According to HSE06 on r2SCAN geometries, an O atom (bonded to 1 In and 2 Ga; 2.43 Å from the defect) at an O vacancy holding two H (charge +2; as one H on metal and a hydroxyl; the missing O was bonded to 1 In, 1 Ga and 1 Zn; nearest metals Zn at 1.9 Å, Ga at 1.9 Å, In at 2.3 Å, Ga at 3.3 Å and In at 3.7 Å) in a-InGaZnO (In:Ga:Zn = 3:2:1) (remark: such values missed their lab check; a learned potential made the glass) has a quadrupole coupling C_Q of ¹⁷O of 6.02 MHz.
At the r²SCAN level, an O atom (bonded to 1 Ga and 2 Zn; 2.62 Å from the defect) at an O vacancy holding one H (charge -1; as H on metal; the missing O was bonded to 2 Ga and 1 Zn; nearest metals Ga at 1.2 Å, Ga at 1.7 Å, Zn at 2.7 Å, Ga at 3.5 Å and Zn at 3.6 Å) in amorphous Ga-Zn oxide (Ga:Zn = 1:1) (remark: such values missed their lab check; a learned potential made the glass; metals trap two of the electrons; the sign means little, as η is near 1) shows a quadrupole coupling C_Q of ¹⁷O of 4.98 MHz and a field-gradient asymmetry η of 0.96.
At the HSE06 on r2SCAN geometries level, an O atom (bonded to 1 In and 2 Ga; 2.73 Å from the defect) at an O vacancy holding one H (charge +1; as H on metal; the missing O was bonded to 2 In and 1 Ga; nearest metals Ga at 1.7 Å, In at 2.1 Å, In at 2.3 Å, Ga at 3.4 Å and Ga at 3.5 Å) in amorphous In-Ga oxide (In:Ga = 1:2) (remark: such values missed their lab check; a learned potential made the glass) shows a quadrupole coupling C_Q of ¹⁷O of 6.59 MHz.
According to LAK on r2SCAN geometries, an O atom (bonded to 3 Ga at 1.81 to 1.92 Å) in amorphous Ga-Zn oxide (Ga:Zn = 2:1) (defect-free, quenched sample 7) (remark: such values missed their lab check; a learned potential made the glass) has a quadrupole coupling C_Q of ¹⁷O of 5.00 MHz.